With r2SCAN+rVV10, we obtain for triclinic C10H13ClN4O5S2 in P-1 an effective mass of electrons of 7.80 m₀.

Calculations on orthorhombic Tb2Te3 in Fddd with r2SCAN+rVV10 yield an effective mass of electrons of 0.32 m₀.

With r2SCAN+U, we obtain for orthorhombic MoInO4 in Cmmm an effective mass of electrons of 1.70 m₀.

With r2SCAN+rVV10, we obtain for cubic SnCaCs2Cl6 in Fm-3m an effective mass of electrons of 0.74 m₀.